| formula | symmetry | functional | remark | result |
|---|---|---|---|---|
| La4Ga3Ge | Pmm2 | DFT (r2SCAN) | - | cell volume per atom 27.9 Å³/atom |
| silver (110) contact on Bi₂TeO₅ (100) | - | r2SCAN+rVV10 with HSE06 band edges | this method failed a lab check: a barrier's change between two metals on one substrate | Ec − EF at the interface 0.576 eV; EF − Ev at the interface 2.51 eV |
| SnO on HfSSe | - | HSE06 with r2SCAN's spin-orbit shift | - | calculated bandgap of HfSSe 1.41 eV; calculated bandgap of SnO 3.96 eV |
| MgAs₄ (101)/SrGeTeO₆ (11-20) interface | - | r2SCAN+rVV10 | - | ideal work of separation 1.45 J m-2; minimum distance across the interface d_min 1.75 Å; interface dipole barrier -0.632 eV |
| 2L-TaFeTe₄ | - | r2SCAN+rVV10 | this method failed a lab check: work of separation | W_sep 0.362 J m-2 |
| Ru₄Si₃ (001)/indium (001) interface | - | r2SCAN+rVV10 | - | ideal work of separation 2.38 J m-2; minimum distance across the interface d_min 2.70 Å; contact potential difference Φ(Ru₄Si₃) − Φ(In) 0.502 eV |
| sodium (100)/δ-NbN (100) interface | - | r2SCAN+rVV10 | - | ideal work of separation 0.654 J m-2; minimum distance across the interface d_min 2.43 Å; contact potential difference Φ(Na) − Φ(NbN) -0.563 eV |
| Sc₃Ni₂In₄ | P-6, #174 | DFT (r2SCAN) | - | formation energy per atom -0.54 eV/atom |